First-principles data

Q: What does r2SCAN with spin–orbit coupling give for Rb₂TiCl₄F₂ (C2/m)?
A: The spin-orbit-induced spin splitting in the valence band is 0.00 meV, the spin-splitting parameter α of the valence band is 0.00 eV Å, the SOC-induced conduction-band spin splitting is 0.00 meV and the spin-splitting parameter α of the conduction band is 0.00 eV Å.

Q: What does r2SCAN with spin–orbit coupling give for RbBiIF₃ (C2/m)?
A: The spin-orbit-induced spin splitting in the valence band is 0.00 meV, the spin-splitting parameter α of the valence band is 0.00 eV Å, the SOC-induced conduction-band spin splitting is 0.00 meV and the spin-splitting parameter α of the conduction band is 0.00 eV Å.